DFT results

formula & symmetry & case & theory & remark & result \\
\hline
trigonal FeIr2 & P-3m1, #164 & - & HSEsol & - & density of electronic states g(E) within roughly 0.4 eV on either side of the Fermi level 0.713 states/eV per atom; electron spin polarization in an energy window around EF -3.11 %; max. atomic spin moment ms 3.403 μ_B \\
fluorite-type PtIn2 & - & - & DFT-r2SCAN & - & density of electronic states g(E) within roughly 0.4 eV on either side of the Fermi level 0.367 states/eV per atom \\
hexagonal HfNi6Si4 & P-6m2, #187 & - & r2SCAN+rVV10 & doubtful: the average over energy may be far from the value at the Fermi level itself, and can even change the other way & density of electronic states g(E) within roughly 0.4 eV on either side of the Fermi level 0.454 states/eV per atom \\
NbWS3Se & - & substitutional Sb impurity at the Se site (Sb_{Se}) in a sheet, 1 in 6 & DFT-PBEsol & - & density of electronic states g(E) within roughly 0.4 eV on either side of the Fermi level 0.464 states/eV per atom \\